Simulation summary

## Ru [Fm-3m], (111) surface, 13.0 Å film
DFT (PBE) results
surface energy γ: 2.34 J m-2

## CdZnSe2 [P3m1], (11-20) surface, 6.3 Å film
DFT (PBE) results
surface energy γ: 0.24 J m-2

## In₅PAs₃Sb [No. 160], (112̄0) face, 6.5 Å thick film
PET-MAD-S 1.6 (machine-learned potential) results
surface energy γ: 0.60 J m-2

## R-Nb₂O₅, (110) face, 7.3 Å thick film
MACE-MPA-0 (machine-learned potential) results
surface energy γ: 0.58 J m-2